DFT results

| crystal | case | method | remark | transition-state energy relative to the separated reactants [eV] |
|---|---|---|---|---|
| Si(100)-(2×1), with one Br on each dimer atom | etch step (*Si)2(*SiBr)SiBr + Cl(g) → (*Si)2SiBrCl + *SiBr• (Cl• breaking the Si-Si dimer bond), 1.18 nm² cell | r2SCAN+rVV10 | this method missed its lab check on barriers; a barrierless path may exist; semilocal DFT tends to lower or remove radicals' barriers; without the halogen atom's spin-orbit coupling | -0.09 |